When gaseous GaH3(NCMe)⁺ (doublet, cation of: (acetonitrile)trihydridogallium) is calculated with ωB97X-D3(BJ), the largest H-Ga-N angle is 111 degrees.